Calculated properties

## c-hafnium(IV) oxide
DFT (r2SCAN) results
remark: doubtful: it includes the strain energy of another functional's geometry
energy relative to the P21/c phase: 75.20 meV atom⁻¹

## GaInSe2 [P3m1, No. 156], +1.5% (0001) biaxial strain
HSE06@PBE results
calculated electronic band gap: 0.9 eV

## Al2In2Na3K [P-4m2, No. 115], +1% uniaxial deformation along [110]
DFT (PBEsol) results
length of lattice vector a: 5.155 angstrom
c: 7.266 angstrom
mass density: 3.369 g cm⁻³
mean distance to the closest neighbouring atom: 3.133 angstrom
shortest center-to-vertex distance in the Al coordination polyhedron: 3.112 angstrom
d_max from Al to its first coordination shell: 3.762 angstrom

## Ti2ZrNbSi4 [Pmmm, No. 47]
DFT (PBEsol) results
atomic volume: 15 Å3/atom

## InSc6YN8 [Cmmm, No. 65], +1.5% (001) biaxial strain
vdW-DF-cx results
calculated minimum direct band gap: 0.374 eV

## In2SeS, nanosheet, uniaxial ΔL/L0 = +2% along the in-plane direction orthogonal to a shortest lattice vector
DFT (PBEsol) results
ionisation energy: 6.1 eV

## AlPbS2F [P4/mmm, No. 123], applied [001]–[100] shear of +6.75%
PET-MAD-S 1.6 (machine-learned potential) results
remark: without LO-TO splitting
highest optical phonon frequency at Γ: 437 cm^-1

## InSc3N4 [Pm-3m, No. 221], -1.6% (001) biaxial strain
DFT (PBE) results
conduction-band effective mass: 0.31 mₑ

## Bi2Te3 (dibismuth tritelluride), nanosheet, +2.25% in-plane biaxial strain
PBE+D4 results
ionisation energy: 5.5 eV

## Li6CoAs2 [P-62m]
DFT (LDA) results
remark: doubtful: it includes the strain energy of another functional's geometry
enthalpy of formation: -0.3 eV/atom

## face-centered cubic palladium
GFN1-xTB (tight binding) results
incompressibility: 150 GPa
measured: bulk modulus 180.8 GPa (300 K)

## Cr4Tb2Si5 [Ibam, No. 72]
DFT (PBE) results
length of lattice vector a: 7.783 angstrom
unit cell dimension b: 16.60 angstrom
c: 5.067 angstrom